Crystal, Case, Functional, Remark, Energy separation from the monolayer WSe2 VBM up to the (+2/+1) transition level [eV], "(+2/+1) charge transition level relative to the monolayer WSe2 CBM, measured downward [eV]", (+2/+1) charge transition level above the VBM of amorphous HfO2 [eV], "E_C − E_t (+2/+1, a-HfO2) [eV]", Energy separation from the monolayer WSe2 VBM up to the (+2/0) transition level [eV], "(+2/0) charge transition level relative to the monolayer WSe2 CBM, measured downward [eV]"
V_O near the a-HfO2/1L-WSe2 interface, "a-HfO2 side, 2.0 Å from interface 1, site with 3 Hf nearest neighbors", HSE06+D3(BJ), one site in one model; one charge is only metastable; the defect moves or rebonds away from this site; includes a wider rearrangement of the stack; a lower structure may be missing; this method missed its lab check, 2.08, -0.33, 4.44, 1.12, 1.84, -0.09